First-principles data

PbInTiI6 [P1] was studied in HSE06, where its computed band gap equals 2.0 eV.

C$_{6}$H$_{10}$Br$_{4}$FeN$_{2}$ [#11] was studied in r2SCAN+rVV10, where its computed band gap equals 0.1 eV.

NaMn5Br12 [C2/m] was studied in HSE06, where its computed band gap equals 0.5 eV.

Ni2RhInB [P4/mmm] was studied in r2SCAN, where its computed band gap equals 0.0 eV.

Co2Pt [Pnma] was studied in HSE06, where its computed band gap equals 0.0 eV.

ordered LiBr$_{0.75}$Cl$_{0.25}$ [#31] was studied in HSE06, where its computed band gap equals 6.3 eV.

Within r2SCAN, Tc$_{5}$Nb$_{4}$Ti [#123] is found to have a computed band gap of 0.0 eV.

Mg$_{5}$CaSb$_{4}$ [#164] was studied in HSE06, where its computed band gap equals 0.8 eV.

Within HSE06, BiLuO$_{3}$ [#15] is found to have a computed band gap of 4.1 eV.

Within HSE06, ZnLiKO$_{2}$ [#12] is found to have a computed band gap of 4.0 eV.

Within r2SCAN, SnAl$_{2}$Pt$_{2}$RhY$_{3}$ [#38] is found to have a computed band gap of 0.0 eV.

YAu2Al2 [I4/mmm] was studied in r2SCAN, where its computed band gap equals 0.0 eV.

Sr2FeVO6 [P4/mmm] was studied in HSE06, where its computed band gap equals 0.0 eV.

Within HSE06, CsGd(SO4)2 [P-3] is found to have a computed band gap of 7.4 eV.

Within r2SCAN, Ba$_{3}$SeO$_{6}$ [#148] is found to have a computed band gap of 3.5 eV.

Within HSE06, MnSrNa$_{2}$Cl$_{6}$ [#146] is found to have a computed band gap of 5.7 eV.